Simulation summary

Q: What does DFT (PBEsol) give for La2InScO6 (space group R3) (remark: doubtful: the cell and its end members may not have kept one structure)?
A: The energy relative to the composition-weighted average of In₃ScO₆ and La₃ScO₆ in their R3 forms is -66.86 meV/atom.